DFT results

compound, symmetry, method, result
Ba3Si2B6O16, P-1, r2SCAN, crystal density 4.22 g/cm^3; E_hull (compound itself excluded from the hull) -18 meV atom⁻¹; cohesion energy 6.60 eV/atom
BaZn3O4, P21, r2SCAN, crystal density 5.95 g/cm^3; E_hull (compound itself excluded from the hull) 63 meV atom⁻¹; cohesion energy 4.11 eV/atom
OsSbTe, P2_1/c, r2SCAN+rVV10, atomic volume 22.2 Å3/atom
Fr2Te, Fm-3m, r2SCAN+rVV10, net spin moment 0.00 μB per atom
MnFeO3H, Cmc2_1, r2SCAN+U+rVV10, net spin moment 0.00 μB per atom
FeMnY2O6, P2_1/c, r2SCAN, max. atomic moment 3.83 μ_B; saturation magnetization 0.41 T; energy change from FM to the most stable non-FM ordering -106.1 meV per magnetic atom
PdYAs, Pnma, r2SCAN+rVV10, net spin moment 0.00 μB per atom
Li7O3, Immm, "the learned potential PET-MAD, at its own relaxed structure and not DFT's", volume V after geometry optimisation with a machine-learned force field 11.09 Å3/atom; MLFF-predicted E_form after MLFF relaxation -1.584 eV/atom; energy relative to competing phases from a machine-learning potential at its own optimized geometries 213 meV atom⁻¹
Be5CaP4, P2/m, r2SCAN, crystal density 2.37 g/cm^3; E_hull (compound itself excluded from the hull) 17 meV atom⁻¹; cohesion energy 4.04 eV/atom
AlMgSr2N3, P-1, r2SCAN, crystal density 4.22 g/cm^3; cohesion energy 4.38 eV/atom
K4Mg2TiIrO6F6, I4/mmm, HSE06, theoretical minimum direct band gap 1.85 eV
ScGeIF5, Cm, r2SCAN+rVV10, atomic volume 21.8 Å3/atom
WY2BaTe6, P-1, r2SCAN, crystal density 5.75 g/cm^3; E_hull (compound itself excluded from the hull) 128 meV atom⁻¹; cohesion energy 4.39 eV/atom; DOS(E_F) 0.18 per eV per atom
W3Ge2, I4/mmm, r2SCAN, atomic volume 15.4 Å3/atom
Fe2ThGeC, P6_3/mmc, r2SCAN, atomic volume 16.1 Å3/atom
AgIn2O2(OH)4, P-1, r2SCAN+rVV10, atomic volume 9.6 Å3/atom